Calculated properties

In2GaAl2As5 [R3m], (11-20) surface, 8.3 Å film by PBEsol → calculated band gap 1.04 eV
rhombohedral Al2NP (11-20) surface [#160], 6.9 Å slab by r2SCAN → calculated band gap 1.79 eV
hexagonal TiSiC2 [#186] by PBEsol → calculated band gap 0.97 eV
NiAl, (110) slab, ~8 Å thick, outermost Al replaced by Pt by PBE → calculated band gap 0.00 eV
ordered MoS1.5Se0.5, 2D sheet by HSE06@PBE → calculated band gap 2.24 eV
trigonal Te (10-11) surface, 5.3 Å slab by HSE06 → calculated band gap 0.00 eV [measured: bulk Te (P3121): band gap = 0.34 eV (crystalline Te)]
tetragonal ordered Cs0.5K0.5F (110) surface [#123], 5.8 Å slab by PBE+D3 (remark: doubtful) → calculated band gap 5.11 eV
rhombohedral Bi2Te2Se [#166] by PBE+D3(BJ) (remark: doubtful: the gap is so narrow that the bands may be crossed or inverted) → calculated band gap 0.04 eV [measured: band gap = 0.3 eV (n-type)]